{"compound": "GeSe", "system": "two-dimensional crystal, +0.75% equibiaxial in-plane strain", "method": "MS2", "ionization energy [eV]": 4.44}
{"compound": "PbBr2", "system": "two-dimensional crystal, +4.8% equibiaxial in-plane strain", "method": "PBEsol", "ionization energy [eV]": 6.87}
{"compound": "WS2", "system": "two-dimensional crystal", "method": "PBEsol", "ionization energy [eV]": 5.62}
{"compound": "ordered ZrSSe0.5Te0.5", "system": "two-dimensional crystal", "method": "BLYP", "ionization energy [eV]": 4.76}
{"compound": "ordered Sn0.5Ge0.5Bi2Te4", "system": "two-dimensional crystal, uniaxial strain of +1.5% in the sheet plane, transverse to the shortest primitive vector", "method": "PBE", "ionization energy [eV]": 5.03}
{"compound": "InSe", "system": "two-dimensional crystal", "method": "RPBE", "ionization energy [eV]": 5.84}
{"compound": "SbI3", "system": "sheet, -1.6% biaxial strain in its plane", "method": "LDA", "ionization energy [eV]": 5.97}
{"compound": "BiSbIBr5", "system": "sheet", "method": "PBE", "remark": "doubtful", "ionization energy [eV]": 6.80}
{"compound": "In3Se2S", "system": "sheet, +0.5% biaxial strain in its plane", "method": "HSE06@PBE", "remark": "doubtful", "ionization energy [eV]": 6.53}
{"compound": "Hg2PBr", "system": "sheet", "method": "HSE06", "remark": "doubtful", "ionization energy [eV]": 4.16}
{"compound": "ScSbSeTe2", "system": "two-dimensional crystal", "method": "PBE", "remark": "doubtful", "ionization energy [eV]": 5.79}
{"compound": "Sb4Se3Te3", "system": "sheet, +1.5% biaxial strain in its plane", "method": "PBE+D3(BJ)", "remark": "doubtful", "ionization energy [eV]": 4.99}
{"compound": "GaSe", "system": "two-dimensional crystal, +0.75% equibiaxial in-plane strain", "method": "vdW-DF2", "ionization energy [eV]": 5.96}
{"compound": "Sn3Se5S", "system": "two-dimensional crystal, +3% equibiaxial in-plane strain", "method": "HSE06@PBE", "remark": "doubtful: the k-points may have missed a band edge, or a crossing of bands", "ionization energy [eV]": 6.80}
{"compound": "W2SSe3", "system": "sheet, +2% uniaxial strain in its plane, at right angles to a shortest lattice vector", "method": "PBEsol", "remark": "doubtful", "ionization energy [eV]": 5.13}
{"compound": "ordered HfS0.5Se1.5", "system": "two-dimensional crystal", "method": "HSE06@PBE", "ionization energy [eV]": 5.98}